First-principles data

With rev-vdW-DF2, we obtain for BiSnS [No. 12] (at 3 GPa) a D(E) averaged from about 0.2 eV below to about 0.2 eV above EF of 0.237 states/eV per atom. Calculations on Ni₅PdB₂ [No. 71] with DFT (PBEsol) yield an elastic Debye temperature θD of 444.1 K. Calculations on PbTiO3 [Amm2] with DFT (LDA) (remark: doubtful: it includes the strain energy of another functional's geometry) yield an E_f of -2.57 eV per atom. Experiment gives PbTiO3 (macedonite, P4mm) a formation enthalpy of -1198.7 kJ/mol, or -2.4847 eV/atom (298.15 K). Calculations on RhLi₃O₄ [No. 139] with MACE-MPA-0 (machine-learned potential) yield a volume per atom of 11.2 Å³/atom. With DSH, we obtain for C₆H₅IN₂ [No. 2] (at 4 GPa) a calculated energy gap of 2.84 eV. Calculations on C7H9NO2Se [P1] (-1.2% uniaxial strain along [001]) with HSE06+D3 yield a cell parameter a of 5.184 Å, a cell length b of 8.298 Å, a cell length c of 9.772 Å, a crystallographic density Dx of 1.828 g/cm³, a nearest-neighbor distance averaged over all atoms of 1.186 Å and a min. N–1NN distance of 1.022 Å. Calculations on InTiBr₆ [No. 148] with MVS yield a D(E) averaged from about 0.2 eV below to about 0.2 eV above EF of 0.496 states/eV per atom. Calculations on AuCl₃ [No. 14] ((001)-plane biaxial strain: +1.5%) with rev-vdW-DF2 yield a strong-absorption onset (α = 10 μm⁻¹) of 1.546 eV, a R at 589 nm of 26.89 %, an index of refraction at 589 nm of 2.184, an extinction coefficient κ (λ = 589 nm) of 1.346, an index of refraction at 193 nm of 2.011 and an extinction coefficient κ (λ = 193 nm) of 0.250.